Simulation summary

Within PBE0-D3(BJ), the gas-phase reaction MoI3 → MoI2 + I is found to have a d_reactant(Mo-I), leaving ligand of 2.580 Å, a total Wiberg-Mayer bond index to the leaving ligand of 1.04, a relaxed stretching force constant of the bond being broken of 184 N/m, an atoms-in-molecules (AIM) charge on the leaving ligand in the reactant of -0.38 e and a bond snapping energy (electronic, unrelaxed fragments) of 283 kJ mol⁻¹.